| Crystal | Space group | Method | Anisotropic Eliashberg Tc [K] | observed |
|---|---|---|---|---|
| rock-salt ThN | Fm-3m | anisotropic Eliashberg theory in PBEsol | 1.3 | superconducting temperature 3.16 K |
| Mg3Ir2H5 | Cm | anisotropic Eliashberg theory in PBEsol | 0.2 | - |
| YScB4 | P6/mmm | anisotropic Eliashberg theory in PBEsol | 0.3 | - |
| K2Be3As3 | P-62m | anisotropic Eliashberg theory in PBEsol | 6.8 | - |
| dyscrasite (Ag3Sb) | Pmm2 | anisotropic Eliashberg theory in PBEsol | 1.2 | - |
| LiGa2 | P63/mmc | anisotropic Eliashberg theory in PBEsol | 3.5 | - |
| ZrRuBi | F-43m | anisotropic Eliashberg theory in PBEsol | 5.0 | - |
| PdAu2 | Cmcm | anisotropic Eliashberg theory in PBEsol | 0.0 | - |
| Pa2O2N | P-3m1 | anisotropic Eliashberg theory in PBEsol | 0.0 | - |
| Zr3Al | Pm-3m | anisotropic Eliashberg theory in PBEsol | 0.4 | superconducting temperature 0.73 K |
| La3Th | P4/mmm | anisotropic Eliashberg theory in PBEsol | 11.0 | - |
| Sc2MgTl | Fm-3m | anisotropic Eliashberg theory in PBEsol | 0.0 | - |
| Na2AgSn | F-43m | anisotropic Eliashberg theory in PBEsol | 0.2 | - |
| Nb7Ru | Im-3m | anisotropic Eliashberg theory in PBEsol | 3.2 | - |
| YZrAs2 | R-3m | anisotropic Eliashberg theory in PBEsol | 0.5 | - |
| ReB3 | P-6m2 | anisotropic Eliashberg theory in PBEsol | 0.0 | - |
| PdTeSe | P213 | anisotropic Eliashberg theory in PBEsol | 3.9 | - |
| SrIrGe3 | I4mm | anisotropic Eliashberg theory in PBEsol | 0.2 | - |
| Pt5SnGe | P4/mmm | anisotropic Eliashberg theory in PBEsol | 0.0 | - |
| hexagonal ReB2 | - | anisotropic Eliashberg theory in PBEsol | 0.0 | - |
| Sr2Cu2Ga | P-3m1 | anisotropic Eliashberg theory in PBEsol | 0.0 | - |
| CaAu | Cmcm | anisotropic Eliashberg theory in PBEsol | 0.0 | - |
| LaAg5 | F-43m | anisotropic Eliashberg theory in PBEsol | 0.0 | - |
| CaPtH3 | Pm-3m | anisotropic Eliashberg theory in PBEsol | 0.0 | - |